DFT results

formula; space group; system; theory; result
Cu6SeO5; P3m1, trigonal; pressurized to 1.5 GPa; DFT-r2SCAN; volume per atom 12.3 Å³ per atom
Sn4ZrGe3; P3m1, trigonal; -; SevenNet-l3i5 (machine-learned potential); compression modulus 55 GPa
Ba2SrZr3O9; Pmm2, orthorhombic; -; DFT-r2SCAN; volume per atom 14.7 Å³ per atom
TiSiC2; P3m1, trigonal; (0001) in-plane biaxial strain of -2%; DFT-PBE; out-of-plane strain normal to (0001) 2.090 %